Computed values

CdHgS2 (space group I-42d)
functional: r2SCAN meta-GGA
volume: 25.7 Å³/atom

Y4TeS4 (space group P-1)
functional: MACE-MPA-0 (machine-learned potential)
volume: 26.0 Å³/atom

ordered Co3Si0.5Ge1.5 (space group Cm)
functional: r2SCAN meta-GGA
volume: 12.2 Å³/atom

potassium lead tribromide (space group Cmcm)
functional: r2SCAN meta-GGA
volume: 35.0 Å³/atom

Ca2Co2Mg (space group C2/m)
functional: HISS
remark: doubtful
volume: 24.9 Å³/atom

AcLaSe2Te2Tl2 (space group P2/m)
functional: r2SCAN meta-GGA
volume: 36.9 Å³/atom

Ca2IrZn6 (space group P-3m1)
functional: r2SCAN meta-GGA
volume: 17.7 Å³/atom

Ag2Al2Cu (space group R-3m)
functional: PET-OMat-S (machine-learned potential)
volume: 15.8 Å³/atom

Cs2PbZn2S4 (space group C2/m)
functional: HSE06 hybrid DFT
volume: 28.2 Å³/atom

Hf3TiGa2Si4 (space group Cm)
functional: PET-MAD-S 1.6 (machine-learned potential)
volume: 16.4 Å³/atom

Cd5MnNiZn (space group Amm2)
functional: DFT (PBEsol)
volume: 17.2 Å³/atom

CaV3O8 (space group C2/m)
functional: DFT (PBEsol)
volume: 13.2 Å³/atom